DFT results

With PBE, we obtain for NiLiSi2 [Fm-3m] a V/N of 12.2 Å^3/atom.
Calculations on rock-salt CaSe [Fm-3m] with HSEsol yield a calculated smallest direct band-gap energy Eg,dir of 3.92 eV, a crystallographic density Dx of 3.88 g/cm³ and a decomposition energy (negative if stable) of -374 meV atom⁻¹. Measurements on it find a smallest direct gap of 4.9 eV (NaCl structure, 2 K, at X) and a density of 3.82 g/cm³.
With r2SCAN+rVV10, we obtain for K4Te3 [P4/mmm] a calculated electronic band gap of 0.00 eV.
Calculations on Co3Fe5 [Im-3m] with r2SCAN yield a formation energy per atom of -0.18 eV atom⁻¹.
With PBE, we obtain for GaYLi2 [Fm-3m] a crystallographic density Dx of 3.97 g/cm³, a decomposition energy (negative if stable) of 47 meV atom⁻¹, a cohesive energy of the solid of 2.80 eV atom⁻¹ and a total DOS at the Fermi energy of 0.21 per eV per atom.
With HSE06, we obtain for AcBr3 [P63/mmc] a calculated electronic band gap of 3.86 eV.
With r2SCAN+rVV10, we obtain for FeTlCs2Cl6 [Fm-3m] a crystallographic density Dx of 4.01 g/cm³ and a cohesive energy of the solid of 3.38 eV atom⁻¹.
Calculations on AuIF8 [P-1] with r2SCAN+D4 yield a V/N of 15.0 Å^3/atom.
Calculations on Cd3KCs2As3 [P63/mcm] with r2SCAN+rVV10 yield a formation energy per atom of -0.51 eV atom⁻¹.
With r2SCAN, we obtain for AlCsF3 [Fm-3m] a crystallographic density Dx of 4.10 g/cm³.
Calculations on V2Ca3Li4N6 [C2/m] (gap: HSE06, wavelength: 589, thickness: 500) with r2SCAN+rVV10 yield a calculated EP at the smallest direct gap of 0.05 eV.
With HSE06, on r2SCAN's cells, we obtain for Te3O8 [C2] a HSE06 bandgap pressure coefficient dE_g/dP of 86.8 meV per GPa.
Calculations on InF [P4/nmm] with r2SCAN+U yield a crystallographic density Dx of 5.62 g/cm³.
With r2SCAN, we obtain for PbCsH3 [Pm-3m] a V/N of 19.9 Å^3/atom.
With r2SCAN+U+rVV10, we obtain for CrMn2I6 [Pnnm] a V/N of 33.7 Å^3/atom.
With r2SCAN+U, we obtain for Cr3TeO8 [Immm] a calculated smallest direct band-gap energy Eg,dir of 0.52 eV.
With r2SCAN+U fit to orders, we obtain for PdNiF6 [R-3] a magnon bandwidth W from a fit to the energies of magnetic configurations of 7 meV, a Curie-Weiss temperature from energy mapping of 14 K and a spin-wave stiffness D from energy mapping of 23 meV Å². In the lab, it shows a Curie-Weiss temperature of 4 K (LiSbF6 type).
Calculations on YTeCl [Pmmn] with r2SCAN+rVV10 yield a formation energy per atom of -2.09 eV atom⁻¹.
With r2SCAN, we obtain for CoTaGe [Pnma] a crystallographic density Dx of 12.57 g/cm³, a decomposition energy (negative if stable) of 116 meV atom⁻¹, a cohesive energy of the solid of 5.85 eV atom⁻¹ and a total DOS at the Fermi energy of 0.22 per eV per atom.
With r2SCAN+U, we obtain for PdNiTl2F6 [P4/mmm] a maximum local moment m_max of 1.73 μB, a saturation magnetization of 0.00 T and an energy gain of the FM state over the most stable alternative spin configuration of -222 meV per magnetic atom.
With r2SCAN+U, we obtain for Mn4Li5O10 [P1] a formation energy per atom of -2.13 eV atom⁻¹.
With r2SCAN, we obtain for PbInCdRh3 [P3m1] a V/N of 17.0 Å^3/atom.
With r2SCAN+U, we obtain for Fe3CaO5 [Cmcm] a G-modulus of 80.2 GPa and an E-modulus of 208 GPa.
With HSE06, we obtain for AuBi2LiSe4 [C2/c] a calculated electronic band gap of 1.54 eV.